Simulation summary

| Compound | Method | Remark | Energy relative to the hcp structure [meV/atom] |
|---|---|---|---|
| face-centered cubic ruthenium metal | LDA (VWN) | doubtful: it includes the strain energy of another functional's geometry | 118.9 |